Within r2SCAN+rVV10, Ag₂SnTe₃ (110) (space group No. 9) is found to have a surface energy of 0.41 J/m².